Simulation summary

## cubic diamond (carbon), Ir substitutional, charge 0, spin 1/2, about C3v symmetry, nucleus: Ir with 12 C at 1.84 to 2.58 Å, part of the defect and with the most spin
HSE06 hybrid DFT results
remark: transition-metal guests' couplings missed their lab check; much of the isotropic part may be the PAW potential's error; the PAW potential made test molecules' isotropic parts too large; the orbital term is left out, and may be large; the isotropic part lacks core polarization; in a test radical the isotropic part was over 25% off the all-electron value
isotropic ¹⁹³Ir hyperfine coupling a: 2.85 MHz

## 4H-SiC (P63mc), Ir on Si's site, 4H polytype, charge 0, spin 1/2, on the hexagonal site of Si, about Cs symmetry, nucleus: Ir with 4 C at 1.99 to 2.05 Å, part of the defect and with the most spin
HSE06 hybrid DFT results
remark: transition-metal guests' couplings missed their lab check; much of the isotropic part may be the PAW potential's error; the PAW potential made test molecules' isotropic parts too large; the orbital term is left out, and may be large; the isotropic part lacks core polarization; in a test radical the isotropic part was over 25% off the all-electron value
isotropic ¹⁹³Ir hyperfine coupling a: -34.3 MHz

## baddeleyite-type hafnium(IV) oxide, Ir at an interstitial site, charge +2, spin 1/2, about Ci symmetry, nucleus: Ir with 4 O at 2.01 to 2.03 Å and 2 Hf at 2.58 Å, part of the defect and with the most spin
DD-PBE0 on HSE06 geometries results
remark: transition-metal guests' couplings missed their lab check; much of the isotropic part may be the PAW potential's error; the PAW potential made test molecules' isotropic parts too large; the orbital term is left out, and may be large; the isotropic part lacks core polarization
isotropic ¹⁹³Ir hyperfine coupling a: 299 MHz